Calculations on Li4Sn3O8 (space group R-3m) with a fit to the RPA's screening (on r²SCAN's bands) yield an inverse range of the screening of 1.37 Å⁻¹.

With r²SCAN+rVV10, we obtain for MnGa₄ (space group Im-3m) a volume of 17.1 Å³/atom.

With r²SCAN+rVV10, we obtain for K₂SnO₂ (space group P-1) a volume of 21.2 Å³/atom.

Calculations on FePd₂₃Sb₁₂Te₁₂ (space group R3) with r²SCAN yield a formation energy of -0.38 eV/atom.